DFT results

MS-PBEl predicts that HfMoTiN3 [P-3m1] has a formation enthalpy of -1.09 eV atom⁻¹.

HSE06 hybrid DFT gives Li5TaO5 [C2/m] a formation enthalpy of -2.42 eV atom⁻¹.

r2SCAN meta-GGA gives TaWMo2C4 [Pmm2] a formation enthalpy of -0.25 eV atom⁻¹.

PBEsol+D3(BJ) gives Cd8SeTe7 [P-42m] (remark: doubtful: it includes the strain energy of another functional's geometry) a formation enthalpy of -0.29 eV atom⁻¹.

GGA-PBEsol predicts that PdIn6 [P4/mmm] has a formation enthalpy of -0.13 eV atom⁻¹.

LAK gives In2GaAlN4 [Pm] a formation enthalpy of -0.55 eV atom⁻¹.

DFT-LDA predicts that Pb4SiGe3 [P3m1] (remark: doubtful: it includes the strain energy of another functional's geometry) has a formation enthalpy of 0.31 eV atom⁻¹.

r2SCAN meta-GGA predicts that W2Al2S5O3 [Imm2] has a formation enthalpy of -1.35 eV atom⁻¹.

r2SCAN meta-GGA gives Pb3P4 [P-43m] a formation enthalpy of 0.32 eV atom⁻¹.

LAK gives Zr3Se2 [I4/mmm] (remark: doubtful: it includes the strain energy of another functional's geometry) a formation enthalpy of -1.11 eV atom⁻¹.

AM05 gives VCr2SiC4 [P3m1] a formation enthalpy of 0.25 eV atom⁻¹.

GGA-PBEsol predicts that Co3GeAl2 [P4/mmm] has a formation enthalpy of -0.46 eV atom⁻¹.

GGA-PBEsol gives In2Al2NAs3 [P3m1] a formation enthalpy of -0.14 eV atom⁻¹.

HSE06 hybrid DFT predicts that Ba2Mn4Pb3Ge [Amm2] (remark: not the ground state) has a formation enthalpy of -0.33 eV atom⁻¹.

r²SCAN+D3(BJ) predicts that ZnBi2Te [R3m] has a formation enthalpy of -0.16 eV atom⁻¹.

HSE06 hybrid DFT predicts that Mo6RuAlC4 [P-6m2] (remark: doubtful: it includes the strain energy of another functional's geometry) has a formation enthalpy of 0.03 eV atom⁻¹.

HSE06 hybrid DFT gives NbIrAgAl [F-43m] a formation enthalpy of -0.38 eV atom⁻¹.

DFT-LDA predicts that Sr3Ga2O6 [I4/mmm] has a formation enthalpy of -2.76 eV atom⁻¹.

In the lab, Ni3Si (Pm-3m) shows a formation enthalpy of -149 kJ/mol (298 K). r²SCAN-L gives Ni3Si [P63/mmc] a formation enthalpy of -0.36 eV atom⁻¹.

HSE06 hybrid DFT gives AlInGa2P3As [Cm] a formation enthalpy of -0.50 eV atom⁻¹.

GGA-PBEsol predicts that HfV2Si6 [C222] has a formation enthalpy of -0.55 eV atom⁻¹.

MS0 gives Ca2La4Sn2PN [I4/mmm] a formation enthalpy of -0.95 eV atom⁻¹.

r2SCAN meta-GGA predicts that Al4NP2Sb [P3m1] has a formation enthalpy of -0.46 eV atom⁻¹.

optPBE-vdW predicts that ZnCd3Te4 [R3m] has a formation enthalpy of -0.43 eV atom⁻¹.

HSE06 hybrid DFT gives KGaSnSeS3 [P1] a formation enthalpy of -0.81 eV atom⁻¹.

DFT-LDA gives SrSn2N2 [R-3m] (remark: doubtful: it relaxed to a cell whose proportions differ from the given one's by over 8%) a formation enthalpy of -0.63 eV atom⁻¹.

GGA-PBEsol predicts that RuCu2 [Immm] has a formation enthalpy of 0.32 eV atom⁻¹.

r2SCAN meta-GGA predicts that InGaPSb [R3m] has a formation enthalpy of -0.24 eV atom⁻¹.

SevenNet-l3i5 (machine-learned potential) predicts that In2Al [I4/mcm] (remark: doubtful: it relaxed to a cell whose proportions differ from the given one's by over 8%) has a formation enthalpy of 0.05 eV atom⁻¹.

GGA-PBEsol gives NaSr2AgCl6 [R3] a formation enthalpy of -1.96 eV atom⁻¹.

r2SCAN meta-GGA gives TaAgGe2 [P4/nmm] a formation enthalpy of 0.00 eV atom⁻¹.

DFT-LDA predicts that GaAl3N2As2 [Cm] has a formation enthalpy of -0.66 eV atom⁻¹.